Calculations on tetragonal MoCd8Zn7Si16P32 (No. 82) with DFT-r2SCAN yield a largest atom-resolved magnetic moment of 2.02 μ_B and a saturation magnetisation μ_0M_s of 0.04 T.

Calculations on a chlorine interstitial in velikite (Cu2HgSnS4) with the study of a defect (r2SCAN, against HSE06's band edges) yield a ΔHf of the defect at EF = E_VBM + Eg/2 in its most favorable growth limit of 2.67 eV and a ΔEf of the interstitial (EF at mid-gap, μ of the pure element) of 1.21 eV.

Calculations on a dilute Nb solute in TaRu3 (Pm-3m) with DFT-r2SCAN yield an enthalpy of solution of Nb of -0.86 eV, a Nb dissolution enthalpy under solute-saturated conditions of -0.07 eV and a ΔV_rel(Nb) of 0.0 Å3.

With r2SCAN+rVV10, we obtain for the (010) surface of CuInSnS3 (Cmc21) an ionisation potential from a semi-local functional of 4.65 eV and a semi-local DFT electron affinity (EA) of 3.75 eV.

With DFT-HSE06, we obtain for M'-LuTaO4 (P2/c) a calculated lowest direct bandgap of 6.11 eV and a calculated SOC-corrected band gap of 5.75 eV.

Calculations on monoclinic Ba2SrMoO6 (No. 14) with DFT-HSE06 yield a calculated lowest direct bandgap of 3.69 eV and a calculated SOC-corrected band gap of 3.60 eV.

With the study of a defect (r2SCAN, against HSE06's band edges), we obtain for a sulfur interstitial in YGG (YGG) a ΔHf of the defect at EF = E_VBM + Eg/2 in its most favorable growth limit of 4.96 eV and a ΔEf of the interstitial (EF at mid-gap, μ of the pure element) of 4.96 eV.

Calculations on the (0001) surface of Sr2PdZn (R3m) with RPA, on RPBE's structures yield an adsorption energy of CO in the random phase approximation of -0.38 eV.